First-principles data

When BaFeSeO6 [P312] is calculated with SevenNet-l3i5 (machine-learned potential), the C44 is 32.20 GPa, the Poisson's ratio νH in the Hill approximation is 0.326, the longitudinal acoustic velocity (polycrystalline average) is 5.287 km s⁻¹, the polycrystalline transverse sound velocity is 2.686 km s⁻¹ and the θD from elastic constants is 366.1 K.
When CaScTiPt2 [I-4m2] is calculated with PET-OMAD-S (machine-learned potential), the C44 is 23.80 GPa, the Poisson's ratio νH in the Hill approximation is 0.384, the longitudinal acoustic velocity (polycrystalline average) is 4.031 km s⁻¹, the polycrystalline transverse sound velocity is 1.752 km s⁻¹ and the θD from elastic constants is 214.5 K.
When K2CdZrO4 [I-4] is calculated with MACE-MPA-0 (machine-learned potential) (remark: doubtful: it relaxed to a cell whose proportions differ from the given one's by over 8%), the C44 is 18.34 GPa, the Poisson's ratio νH in the Hill approximation is 0.344, the longitudinal acoustic velocity (polycrystalline average) is 3.164 km s⁻¹, the polycrystalline transverse sound velocity is 1.543 km s⁻¹ and the θD from elastic constants is 190.3 K.
When Nb3TaMo4 [P4/mmm] is calculated with MACE-MPA-0 (machine-learned potential), the C44 is 41.84 GPa, the Poisson's ratio νH in the Hill approximation is 0.370, the longitudinal acoustic velocity (polycrystalline average) is 5.878 km s⁻¹, the polycrystalline transverse sound velocity is 2.669 km s⁻¹ and the θD from elastic constants is 349.0 K.